compound	symmetry	system	theory	remark	result
AgHgNO₃	P2₁/m, monoclinic	-	HSE06+D3	-	calculated smallest direct band-gap energy E_g,dir 2.56 eV; crystallographic density D_x 6.35 g/cm3; formation energy ΔE_cp relative to the most competing phases 117 meV atom⁻¹
Bi₃TeBr₇	P3m1, trigonal	compare: mixture	BEEF-vdW	relaxed again to a c axis 9% longer than its try's	BEEF-vdW formation energy -0.704 eV per atom; BEEF-vdW ensemble standard deviation of the formation energy 0.056 eV per atom; spread in the energy relative to the mixture of competing phases 2 meV atom⁻¹; fraction of the ensemble in which it is lower in energy than the mixture of competing phases 0.0 %
Ba₂HfPoO₆	C2/m, monoclinic	-	PBEsol	-	mean atomic volume 15.5 Å3/atom
thallium niobium sulfide (TlNbS₃)	Pnma, orthorhombic	-	r2SCAN+rVV10	-	magnetic moment 0.00 μB/atom